DFT results

Calculations on PuBa2NaO6 (P21/c, No. 14) with r2SCAN (remark: or more) yield a heaviest principal electron mass of 50 m0.
With r²SCAN+rVV10, we obtain for Sn2RbCl5 (I4/mcm, No. 140) (remark: or more) a heaviest principal electron mass of 50 m0.